Computed values

We ran HSE on CrPt₆V in P4/mmm (remark: doubtful: it includes the strain energy of another functional's geometry) and found that its mixing enthalpy with respect to Pm-3m VPt₃ and Pm-3m CrPt₃ is -8.176 meV atom⁻¹.
When Cr₃Pt₁₂V in Im-3m is calculated with SCAN+rVV10 (remark: doubtful: it includes the strain energy of another functional's geometry), the mixing enthalpy with respect to Pm-3m VPt₃ and Pm-3m CrPt₃ is -15.63 meV atom⁻¹.